Relaxed structures from a DFT study of Si on Ga's site at the Sb core of the 90° Shockley partial in GaSb (F-43m)

They can include metastable forms and reference structures, such as a clean host or a free molecule. Learned potentials proposed many of the starting structures, and made any amorphous part.

The defect in the dipole's cell (Ga287Sb288Si, net moment 1 μB), relaxed in r2SCAN:
576
Lattice="21.2393 -21.3152 0.0118 23.7565 21.3152 -0.032 0 0 17.3492" pbc="T T T"
Sb 22.123 -18.208 0.023
Ga 24.598 -17.312 0.018
Sb 16.968 -14.653 0.021
Sb 24.488 -14.657 0.012
Ga 19.478 -13.759 0.021
Ga 26.953 -13.726 0.003
Sb 11.883 -11.104 0.027
Sb 19.442 -11.094 0.014
Sb 26.913 -11.087 -0.001
Ga 21.951 -10.21 0.008
Sb 21.983 -7.549 0.007
Ga 24.49 -6.656 -0.001
Ga 31.894 -6.736 0.004
Ga 9.305 -6.623 0.021
Ga 16.984 -6.648 0.002
Sb 31.929 -4.1 0.001
Sb 39.17 -4.066 0.022
Sb 9.213 -3.959 0.023
Sb 24.61 -3.995 -0.003
Ga 4.15 -3.102 0.023
Ga 19.656 -3.108 -0.002
Sb 20.01 -0.461 -0.002
Sb 41.352 -0.455 -0.003
Ga 38.833 0.371 0.01
Ga 1.243 0.451 0.045
Sb 38.336 3.025 0.035
Sb 22.852 3.106 -0.007
Sb 15.517 3.232 -0.003
Ga 25.378 4.01 -0.009
Ga 40.831 3.998 0.009
Ga 17.995 4.053 -0.003
Sb 33.097 6.601 0.019
Sb 18.066 6.686 0
Sb 25.499 6.668 -0.006
Ga 28.022 7.547 -0.001
Ga 35.631 7.513 0.004
Ga 20.548 7.566 -0.008
Sb 20.573 10.214 -0.004
Sb 28.063 10.21 -0.002
Ga 15.606 11.034 0.015
Ga 23.061 11.107 -0.009
Ga 30.581 11.096 0.013
Sb 15.572 13.672 0.044
Sb 23.025 13.763 -0.01
Sb 30.556 13.765 -0.001
Ga 18.031 14.58 0.011
Ga 25.518 14.657 -0.009
Sb 25.41 17.313 -0.013
Ga 20.396 18.209 0.019
Ga 34.407 -3.265 0.113
Sb 3.782 -0.447 0.107
Ga 8.604 0.427 0.082
Ga 33.071 3.907 0.055
Ga 14.948 0.673 0.341
Sb 34.845 -0.712 0.524
Ga 12.66 0.66 1.341
Sb 13.228 -3.863 2.005
Sb 11.879 3.151 2.024
Sb 30.634 -11.092 2.139
Ga 13.174 -6.552 2.098
Ga 15.858 -3.048 2.142
Sb 37.515 -0.62 2.107
Sb 31.075 -0.494 2.111
Sb 23.726 -0.442 2.148
Ga 26.277 0.46 2.089
Sb 26.635 3.107 2.147
Ga 7.035 4.055 2.124
Ga 14.288 4.144 2.131
Ga 9.422 7.594 2.095
Sb 18.392 -18.194 2.195
Ga 20.881 -17.294 2.193
Sb 20.754 -14.642 2.184
Sb 28.194 -14.62 2.154
Ga 15.657 -13.803 2.191
Ga 23.247 -13.757 2.178
Sb 15.652 -11.113 2.178
Sb 23.201 -11.102 2.173
Ga 33.136 -10.277 2.154
Ga 10.624 -10.167 2.198
Ga 18.176 -10.211 2.185
Ga 25.689 -10.205 2.171
Sb 25.711 -7.553 2.167
Sb 33.123 -7.647 2.155
Sb 10.635 -7.469 2.184
Sb 18.212 -7.538 2.189
Ga 20.74 -6.659 2.177
Ga 28.204 -6.674 2.156
Sb 5.456 -3.969 2.201
Sb 20.865 -3.996 2.182
Sb 28.298 -4.019 2.156
Ga 30.79 -3.151 2.167
Si 37.981 -3.188 2.176
Ga 23.392 -3.092 2.163
Ga 7.965 -3.023 2.236
Sb 16.412 -0.433 2.242
Ga 18.902 0.445 2.198
Ga 42.539 0.474 2.162
Sb 4.6 3.101 2.176
Sb 19.148 3.101 2.169
Ga 36.94 3.842 2.19
Ga 21.642 4.003 2.165
Ga 29.206 3.966 2.153
Sb 29.296 6.641 2.159
Sb 36.886 6.555 2.169
Sb 21.761 6.66 2.163
Sb 14.351 6.754 2.164
Ga 31.842 7.502 2.202
Ga 16.846 7.557 2.169
Ga 24.26 7.562 2.163
Sb 16.853 10.19 2.18
Sb 24.304 10.221 2.164
Sb 31.869 10.198 2.179
Ga 19.329 11.08 2.167
Ga 26.81 11.116 2.165
Sb 19.298 13.73 2.166
Sb 26.788 13.778 2.164
Ga 21.773 14.633 2.162
Ga 29.297 14.682 2.17
Sb 21.664 17.284 2.156
Ga 24.132 18.199 2.155
Sb 23.795 20.856 2.168
Ga 35.607 -6.807 2.253
Sb 35.579 -4.155 2.317
Ga 5.093 0.458 2.258
Sb 34.289 2.992 2.269
Sb 7.681 -0.359 2.42
Ga 33.54 0.421 2.517
Sb 12.67 -0.382 3.872
Ga 12.08 -2.977 4.229
Ga 29.866 0.444 4.243
Ga 38.825 0.422 4.235
Ga 10.674 4.105 4.222
Sb 10.657 6.734 4.248
Sb 24.485 -14.656 4.347
Ga 26.963 -13.766 4.337
Sb 19.449 -11.101 4.346
Sb 26.91 -11.12 4.333
Ga 14.394 -10.163 4.335
Ga 21.957 -10.216 4.342
Ga 29.392 -10.25 4.314
Sb 21.988 -7.557 4.339
Sb 29.386 -7.616 4.321
Sb 14.411 -7.468 4.306
Ga 31.885 -6.841 4.323
Ga 24.489 -6.656 4.334
Sb 31.91 -4.224 4.296
Sb 24.607 -4.001 4.328
Sb 39.197 -4.045 4.325
Ga 19.62 -3.086 4.346
Ga 27.111 -3.107 4.322
Sb 27.378 -0.454 4.302
Sb 41.36 -0.451 4.325
Ga 1.261 0.46 4.345
Sb 15.436 3.097 4.275
Sb 22.866 3.108 4.329
Sb 30.433 3.06 4.349
Sb 38.34 3.062 4.335
Sb 8.207 3.226 4.328
Ga 17.922 3.982 4.331
Ga 25.393 4.008 4.318
Ga 40.846 4 4.324
Sb 18.035 6.636 4.336
Sb 25.514 6.672 4.324
Ga 20.522 7.533 4.331
Ga 35.63 7.502 4.342
Ga 13.128 7.597 4.331
Ga 28.038 7.562 4.323
Sb 13.118 10.22 4.335
Sb 20.559 10.187 4.332
Sb 28.088 10.235 4.327
Ga 23.047 11.092 4.333
Ga 30.612 11.144 4.337
Sb 23.014 13.748 4.334
Sb 30.621 13.832 4.332
Ga 18.041 14.596 4.322
Ga 25.504 14.642 4.33
Sb 25.387 17.297 4.328
Ga 20.426 18.217 4.305
Sb 22.132 -18.203 4.362
Ga 24.608 -17.305 4.358
Sb 16.977 -14.655 4.353
Ga 19.486 -13.762 4.352
Sb 11.882 -11.112 4.36
Ga 16.957 -6.61 4.355
Ga 9.389 -6.501 4.362
Sb 17.046 -3.937 4.363
Sb 9.413 -3.791 4.364
Ga 4.117 -3.115 4.359
Sb 3.767 -0.456 4.36
Sb 19.986 -0.439 4.42
Ga 15.155 0.425 4.391
Ga 22.533 0.457 4.354
Ga 33.06 3.883 4.446
Sb 33.094 6.583 4.399
Ga 15.617 11.028 4.356
Sb 15.596 13.659 4.395
Ga 34.319 -3.26 4.515
Ga 8.794 0.659 4.694
Sb 33.841 -0.671 4.994
Ga 11.076 0.648 5.697
Sb 31.188 -0.658 6.243
Ga 30.768 -3.256 6.449
Sb 37.721 -0.47 6.442
Sb 11.82 3.139 6.371
Ga 9.43 7.573 6.438
Sb 18.373 -18.201 6.534
Ga 20.867 -17.304 6.532
Sb 20.747 -14.648 6.525
Sb 28.19 -14.614 6.522
Ga 23.243 -13.765 6.519
Ga 15.708 -13.745 6.518
Sb 15.676 -11.074 6.5
Sb 23.195 -11.109 6.513
Sb 30.632 -11.104 6.481
Ga 33.117 -10.251 6.514
Ga 10.624 -10.171 6.527
Ga 18.197 -10.198 6.512
Ga 25.684 -10.216 6.5
Sb 25.702 -7.566 6.501
Sb 33.109 -7.624 6.52
Sb 10.634 -7.474 6.527
Sb 18.23 -7.536 6.505
Ga 20.753 -6.658 6.506
Ga 28.196 -6.704 6.492
Ga 13.17 -6.556 6.497
Sb 28.275 -4.061 6.487
Sb 5.428 -4.004 6.517
Sb 20.877 -4 6.499
Sb 13.216 -3.864 6.485
Ga 7.924 -3.051 6.513
Ga 23.402 -3.098 6.498
Ga 37.949 -3.127 6.508
Sb 23.743 -0.449 6.511
Ga 26.246 0.481 6.486
Ga 42.577 0.471 6.49
Sb 4.598 3.113 6.518
Sb 19.124 3.091 6.504
Sb 26.615 3.123 6.497
Ga 14.305 4.002 6.46
Ga 21.633 3.99 6.495
Ga 29.168 4.007 6.487
Ga 37.055 3.979 6.527
Ga 7.044 4.066 6.524
Sb 36.956 6.65 6.507
Sb 14.33 6.652 6.479
Sb 21.755 6.652 6.499
Sb 29.279 6.67 6.501
Ga 16.816 7.524 6.503
Ga 24.259 7.547 6.494
Ga 31.819 7.541 6.533
Sb 16.841 10.168 6.523
Sb 24.299 10.208 6.499
Sb 31.86 10.223 6.514
Ga 19.318 11.074 6.492
Ga 26.806 11.096 6.498
Sb 19.292 13.728 6.491
Sb 26.775 13.758 6.497
Ga 21.766 14.643 6.499
Ga 29.281 14.653 6.495
Sb 21.643 17.297 6.491
Ga 24.122 18.206 6.494
Sb 23.858 20.872 6.507
Ga 35.594 -6.798 6.57
Sb 35.57 -4.168 6.625
Ga 15.81 -3.007 6.556
Sb 7.34 -0.435 6.618
Ga 18.673 0.45 6.58
Ga 4.862 0.452 6.569
Sb 34.527 3.062 6.618
Sb 16.071 -0.348 6.738
Ga 35.273 0.494 6.89
Sb 11.073 -0.414 8.205
Ga 30.123 0.45 8.514
Ga 29.413 -10.209 8.65
Sb 14.445 -7.518 8.643
Sb 39.209 -4.089 8.644
Ga 11.711 -3.007 8.556
Sb 27.54 -0.453 8.581
Ga 38.912 0.434 8.596
Sb 30.472 3.092 8.625
Ga 10.687 4.084 8.559
Sb 10.648 6.711 8.605
Ga 13.131 7.553 8.643
Sb 13.124 10.18 8.65
Sb 22.128 -18.206 8.704
Ga 24.602 -17.308 8.696
Sb 24.493 -14.651 8.688
Sb 16.977 -14.637 8.694
Ga 19.487 -13.749 8.695
Ga 26.958 -13.718 8.678
Sb 11.883 -11.1 8.699
Sb 19.447 -11.087 8.688
Sb 26.922 -11.077 8.673
Ga 14.407 -10.196 8.673
Ga 21.956 -10.205 8.682
Sb 29.427 -7.564 8.662
Sb 21.986 -7.545 8.68
Ga 24.493 -6.654 8.672
Ga 31.917 -6.7 8.681
Ga 9.304 -6.623 8.697
Ga 16.983 -6.647 8.677
Sb 9.211 -3.958 8.7
Sb 17.105 -3.986 8.67
Sb 24.615 -3.994 8.667
Sb 31.967 -4.05 8.671
Ga 4.144 -3.105 8.701
Ga 19.655 -3.108 8.674
Ga 27.127 -3.095 8.651
Sb 20.008 -0.46 8.674
Sb 41.4 -0.46 8.656
Ga 1.268 0.455 8.748
Ga 22.519 0.461 8.656
Sb 8.269 3.105 8.663
Sb 22.851 3.109 8.669
Sb 38.356 3.063 8.693
Sb 15.517 3.232 8.671
Ga 33.076 3.911 8.726
Ga 25.376 4.013 8.666
Ga 40.852 4.019 8.68
Ga 17.994 4.055 8.671
Sb 33.098 6.604 8.69
Sb 18.065 6.689 8.673
Sb 25.498 6.67 8.67
Ga 28.021 7.548 8.674
Ga 35.631 7.519 8.671
Ga 20.545 7.575 8.666
Sb 20.567 10.225 8.67
Sb 28.061 10.212 8.674
Ga 15.607 11.044 8.69
Ga 23.058 11.11 8.667
Ga 30.58 11.097 8.686
Sb 15.583 13.68 8.727
Sb 23.021 13.765 8.67
Sb 30.554 13.767 8.674
Ga 18.048 14.586 8.659
Ga 25.514 14.657 8.668
Sb 25.401 17.312 8.664
Ga 20.405 18.192 8.668
Ga 34.464 -3.255 8.838
Sb 3.797 -0.448 8.796
Ga 8.602 0.427 8.759
Ga 14.948 0.673 9.015
Sb 34.995 -0.677 9.316
Ga 12.66 0.66 10.015
Sb 37.606 -0.644 10.625
Sb 13.228 -3.863 10.68
Sb 11.879 3.151 10.698
Sb 28.191 -14.624 10.829
Sb 23.202 -11.101 10.847
Sb 30.625 -11.102 10.814
Ga 33.124 -10.291 10.826
Ga 25.691 -10.203 10.844
Sb 33.11 -7.666 10.828
Sb 25.714 -7.551 10.84
Ga 28.207 -6.671 10.827
Ga 13.175 -6.551 10.773
Sb 28.301 -4.015 10.824
Ga 37.999 -3.257 10.842
Ga 23.395 -3.093 10.834
Ga 30.793 -3.149 10.84
Ga 15.858 -3.047 10.817
Sb 31.085 -0.491 10.766
Sb 23.727 -0.442 10.821
Ga 26.278 0.461 10.761
Ga 42.518 0.473 10.845
Sb 19.147 3.103 10.843
Sb 26.635 3.107 10.82
Ga 36.933 3.857 10.848
Ga 21.641 4.009 10.84
Ga 29.207 3.964 10.827
Ga 7.033 4.052 10.801
Ga 14.288 4.144 10.805
Sb 29.296 6.64 10.832
Sb 36.886 6.566 10.837
Sb 21.757 6.668 10.838
Sb 14.352 6.754 10.838
Ga 9.417 7.586 10.769
Ga 16.845 7.559 10.843
Ga 24.258 7.565 10.839
Sb 24.3 10.225 10.841
Ga 19.325 11.096 10.843
Ga 26.806 11.117 10.841
Sb 19.284 13.745 10.845
Sb 26.784 13.78 10.842
Ga 21.76 14.64 10.84
Ga 29.294 14.681 10.847
Sb 21.647 17.291 10.836
Ga 24.117 18.197 10.834
Sb 18.391 -18.192 10.871
Ga 20.881 -17.293 10.871
Sb 20.755 -14.641 10.86
Ga 15.659 -13.797 10.863
Ga 23.248 -13.756 10.852
Sb 15.652 -11.108 10.852
Ga 10.625 -10.167 10.872
Ga 18.177 -10.209 10.859
Sb 10.636 -7.469 10.86
Sb 18.213 -7.535 10.863
Ga 35.584 -6.821 10.933
Ga 20.741 -6.658 10.851
Sb 5.449 -3.97 10.88
Sb 20.868 -3.995 10.855
Ga 7.96 -3.024 10.913
Sb 16.413 -0.432 10.917
Ga 18.902 0.447 10.874
Ga 5.098 0.457 10.945
Sb 34.283 3.01 10.947
Sb 4.598 3.098 10.854
Ga 31.841 7.507 10.872
Sb 16.853 10.191 10.854
Sb 31.868 10.201 10.851
Sb 23.78 20.855 10.853
Sb 35.563 -4.193 11.017
Sb 7.685 -0.36 11.1
Ga 33.539 0.441 11.209
Sb 12.671 -0.382 12.547
Ga 12.08 -2.977 12.903
Sb 41.226 -0.462 12.948
Ga 29.879 0.437 12.914
Ga 38.652 0.448 12.927
Sb 15.437 3.099 12.949
Ga 10.675 4.103 12.897
Sb 10.656 6.731 12.922
Sb 22.128 -18.205 13.039
Ga 24.605 -17.307 13.034
Sb 16.97 -14.654 13.027
Sb 24.481 -14.658 13.022
Ga 19.482 -13.763 13.025
Ga 26.959 -13.77 13.012
Sb 11.884 -11.113 13.035
Sb 19.447 -11.102 13.021
Sb 26.905 -11.124 13.008
Ga 29.386 -10.256 12.989
Ga 14.395 -10.162 13.01
Ga 21.956 -10.217 13.016
Sb 21.988 -7.558 13.012
Sb 29.376 -7.623 12.996
Sb 14.412 -7.468 12.981
Ga 31.874 -6.851 12.994
Ga 24.49 -6.657 13.006
Ga 16.958 -6.609 13.029
Ga 9.39 -6.503 13.037
Sb 31.875 -4.235 12.982
Sb 24.608 -4.001 13
Sb 17.048 -3.937 13.038
Sb 9.413 -3.793 13.039
Ga 4.107 -3.117 13.038
Ga 19.622 -3.086 13.02
Ga 27.112 -3.106 12.992
Sb 3.755 -0.458 13.04
Sb 27.385 -0.452 12.97
Ga 1.244 0.456 13.027
Ga 22.536 0.456 13.028
Sb 22.866 3.108 13.002
Sb 30.432 3.058 13.023
Sb 38.317 3.093 13.006
Sb 8.209 3.224 13.002
Ga 17.922 3.983 13.006
Ga 25.394 4.007 12.992
Ga 40.841 4.002 12.997
Sb 18.035 6.638 13.01
Sb 25.514 6.672 12.998
Ga 20.519 7.543 13.008
Ga 35.631 7.5 13.019
Ga 13.128 7.595 13.005
Ga 28.039 7.561 12.997
Sb 13.116 10.216 13.006
Sb 20.552 10.199 13.011
Sb 28.088 10.234 13.001
Ga 15.616 11.026 13.03
Ga 23.041 11.097 13.011
Ga 30.612 11.143 13.012
Sb 23.005 13.754 13.011
Sb 30.621 13.831 13.006
Ga 18.042 14.609 13.023
Ga 25.497 14.644 13.008
Sb 25.373 17.299 13.009
Ga 20.4 18.205 13
Sb 39.202 -4.059 13.057
Sb 19.988 -0.439 13.094
Ga 15.155 0.426 13.066
Ga 33.05 3.902 13.121
Sb 33.09 6.596 13.071
Sb 15.599 13.651 13.064
Ga 34.286 -3.29 13.167
Ga 8.798 0.658 13.372
Sb 33.796 -0.696 13.636
Ga 11.079 0.649 14.373
Sb 31.173 -0.674 14.928
Sb 11.822 3.139 15.046
Ga 30.744 -3.271 15.135
Ga 42.473 0.454 15.135
Ga 14.306 4.002 15.135
Ga 9.428 7.568 15.111
Sb 18.356 -18.206 15.206
Ga 20.856 -17.311 15.204
Sb 20.738 -14.654 15.2
Sb 28.188 -14.617 15.196
Ga 23.235 -13.771 15.194
Ga 15.703 -13.749 15.195
Sb 15.675 -11.077 15.175
Sb 23.189 -11.114 15.188
Sb 30.627 -11.111 15.155
Ga 33.113 -10.26 15.185
Ga 10.625 -10.173 15.203
Ga 18.196 -10.2 15.187
Ga 25.678 -10.222 15.175
Sb 25.694 -7.572 15.177
Sb 33.098 -7.636 15.191
Sb 10.635 -7.476 15.202
Sb 18.23 -7.537 15.18
Ga 35.584 -6.812 15.229
Ga 20.754 -6.659 15.18
Ga 28.187 -6.71 15.167
Ga 13.171 -6.556 15.171
Sb 28.253 -4.066 15.167
Sb 5.429 -4.005 15.19
Sb 20.879 -4.001 15.173
Sb 13.217 -3.865 15.159
Ga 7.925 -3.052 15.186
Ga 23.405 -3.099 15.171
Ga 37.914 -3.129 15.192
Ga 15.812 -3.007 15.23
Sb 23.749 -0.45 15.184
Sb 37.632 -0.476 15.163
Ga 4.863 0.451 15.24
Ga 26.256 0.478 15.159
Sb 4.598 3.112 15.192
Sb 19.124 3.091 15.178
Sb 26.616 3.121 15.172
Ga 21.634 3.989 15.168
Ga 29.168 4.004 15.162
Ga 37.038 3.97 15.219
Ga 7.044 4.064 15.198
Sb 36.953 6.643 15.187
Sb 14.33 6.652 15.154
Sb 21.755 6.651 15.171
Sb 29.28 6.668 15.175
Ga 16.816 7.522 15.179
Ga 24.259 7.546 15.168
Ga 31.819 7.542 15.212
Sb 16.841 10.164 15.197
Sb 24.3 10.207 15.171
Sb 31.86 10.223 15.19
Ga 19.315 11.077 15.183
Ga 26.806 11.095 15.171
Sb 19.284 13.733 15.187
Sb 26.775 13.757 15.17
Ga 21.757 14.649 15.179
Ga 29.281 14.652 15.169
Sb 21.629 17.305 15.184
Ga 24.11 18.21 15.181
Sb 23.788 20.87 15.163
Sb 35.544 -4.188 15.283
Sb 7.341 -0.436 15.291
Ga 18.674 0.449 15.254
Sb 34.506 3.072 15.284
Sb 16.072 -0.348 15.413
Ga 35.159 0.489 15.539
Sb 11.075 -0.415 16.88
Ga 11.712 -3.007 17.23
Ga 30.127 0.448 17.2
Ga 10.688 4.084 17.234
Ga 14.406 -10.198 17.349
Ga 29.403 -10.225 17.324
Sb 29.407 -7.584 17.338
Sb 14.445 -7.52 17.318
Sb 17.105 -3.987 17.344
Ga 27.12 -3.097 17.335
Sb 27.543 -0.456 17.262
Ga 22.523 0.458 17.329
Sb 8.271 3.105 17.336
Sb 30.469 3.09 17.303
Sb 10.647 6.711 17.28
Ga 13.131 7.552 17.319
Sb 13.121 10.18 17.324
